First-principles data

crystal & case & functional & remark & reaction energy of the ligand's uptake [eV] \\
\hline
m-HfO$_{2}$($\bar{1}$11) fluorinated to 18.3 F per nm² & reaction Hf(tfac)* + F* + Htfac(g) → Hf(tfac)2* + HF(g) (tfac = trifluoroacetylacetonate) at a top Hf atom (originally bonded to 6 F; already out on the surface, 6.3 Å from its lattice site), reconstructed surface, 1.31 nm² cell & ωB97M-V//r²SCAN+rVV10 & not checked against measurements; crowded by its periodic images; the surface has many rebuilt forms, and lower ones may exist; the surface is metastable, as it has a lower form & -0.74 \\
α-AlF3(11-20) & reaction Al* + F* + Zn(C2H5)2(g) → Al(C2H5)* + ZnF(C2H5)(g) at a top Al atom (originally bonded to 5 F), 1.39 nm² cell & rev-vdW-DF2//r²SCAN+rVV10 & not checked against measurements & 0.50 \\
amorphous-phase ZrF$_{4}$ & reaction ZrI* + F* + SiI4(g) → ZrI2* + SiFI3(g) at a top Zr atom (originally bonded to 6 F), surface unit cell of 1.39 nm² & HSE06-D3(BJ)//r²SCAN+rVV10 & not checked against measurements; one site of one small amorphous model & 0.04 \\
β-phase ZrF$_{4}$($\bar{1}$11) & reaction ZrH* + F* + H2(g) → ZrH2* + HF(g) at a top Zr atom (originally bonded to 6 F), surface unit cell of 1.80 nm² & HSE06-D3(BJ)//r²SCAN+rVV10 & not checked against measurements & 1.73 \\
fivefold-coordinated site on FeF$_{3}$(01$\bar{1}$2) & reaction Fe* + F* + HCl(g) → FeCl* + HF(g) at a top Fe atom (originally bonded to 5 F), surface unit cell of 1.33 nm² & r²SCAN+rVV10 & not checked against measurements; a state may be metastable & -0.09 \\